Calculated properties

crystal, space group, case, theory, remark, result, experiment
Al2AsP, "P-4m2, no. 115", -, r²SCAN with independent particles and HSE06's gap, -, difference in optical absorption threshold between polarizations 0.04 eV; ε∞ (IPA) 7.62; maximum theoretical power conversion efficiency (PCE) of a solar absorber layer 500 nm thick 1.4 %; linear absorption coefficient at a wavelength of 589 nm 0.00 per μm, -
Pd3NiSi4, "P21/m, no. 11", -, "r²SCAN, intrinsic part, bands filled at 300 K", -, "unconventional spin Hall conductivity (r²SCAN, spin polarisation along the spin flow) 80 ħ/e S/cm; σSH (r2SCAN) 40 ħ/e S/cm", -
ZrBe2, P6/mmm, -, r²SCAN, -, D_calc 4.43 g/cm3; energy relative to competing phases 23 meV atom⁻¹; energy of cohesion 4.62 eV atom⁻¹; D(EF) 0.56 per eV per atom, density 4.429 g/cm³ (X-ray density)
InCdPS, "R3m, no. 160", -, evGW0, -, computed bandgap 1.73 eV, -
beta-Ga2O3, -, temperature: 300, GGA-PBEsol, -, "κ_lat,c (300 K, BTE, PBEsol) 15.03 W m-1 K-1", thermal conductivity 21 W/(m K) (β)
Mo3SrO10, "P21/c, no. 14", -, r²SCANh, -, electronic part of the relative permittivity (εel) 4.22; lowest zone-center optical phonon frequency 37 cm-1; ω_max(Γ) with LO–TO splitting 1024 cm-1, -
KZnAs, P63/mmc, -, r²SCAN, -, D_calc 3.79 g/cm3; energy relative to competing phases -103 meV atom⁻¹; energy of cohesion 2.34 eV atom⁻¹, -
zincblende CdTe, "F-43m, no. 216", -, B3LYP, -, computed minimum direct band gap 1.48 eV; computed band gap in the presence of spin-orbit coupling 1.18 eV; D_calc 5.34 g/cm3; energy relative to competing phases -436 meV atom⁻¹, "band gap 1.56 eV (bulk), band gap 1.56 eV (0 K), density 5.85 g/cm³ (300 K)"
Zn2SeS, "P-4m2, no. 115", (112) facet, r²SCAN+rVV10, -, IP 6.10 eV, -
BiCuTe2, Pnma, -, r²SCAN+rVV10, -, B0 42 GPa, -
CuCr2O4, I41/amd, -, r²SCAN+U, -, heat of formation -1.92 eV atom⁻¹, "formation enthalpy -1293.3 kJ/mol (tetragonal, 298 K)"
SnHgAg2Se3S, "Cm, no. 8", (010) facet, r²SCAN+rVV10, -, E_surf 0.45 J/m2, -
Zr3InN, Cmcm, -, r²SCAN, -, cell volume per atom 18.5 Å3/atom, -
SnAl2Ti5, "I4/mmm, no. 139", -, r²SCAN, the magnetic order is undecided, net magnetic moment μ 0.00 μB per atom, -
HgMgTe2, "R3m, no. 160", -, r²SCAN's bands fitted to HSE06's (with spin-orbit coupling), -, "HSE06 band gap of the underlying bands, including spin–orbit coupling 0.70 eV", -
YFe2B2, I4/mmm, -, r²SCAN, -, B0 142 GPa, -
orthorhombic PdSe2, "Pbca, no. 61", -, r²SCAN, -, B0 34 GPa, -
Cr2TiTe4, C2/m, -, r²SCAN, -, computed bandgap 0.00 eV, -
SnCdGeAsP, "P1, no. 1", -, r²SCAN, -, heat of formation -0.11 eV atom⁻¹, -
LaGe, "Cmcm, no. 63", -, "r²SCAN, harmonic", -, square root of the one-axis MSD of germanium atoms at 298 K calculated with the r²SCAN functional 0.0969 Å, -
SrSi2O5, Cmce, -, DD-r²SCANH with spin-orbit coupling, -, difference between the lowest direct and fundamental band gaps (E_dir − Eg) in DD-r2SCANH 0.00 eV, -
sulvanite-type Cu3VTe4, P-43m, (311) surface, r²SCAN, may be polar, E_surf 0.53 J/m2, -
MoBa3O6, "P21/c, no. 14", -, HSE, -, computed minimum direct band gap 3.65 eV, -
orthorhombic GaLaO3, -, -, r²SCAN, -, lattice thermal conductivity along the most conductive direction at room temperature (r2SCAN) 5.34 W m-1 K-1, -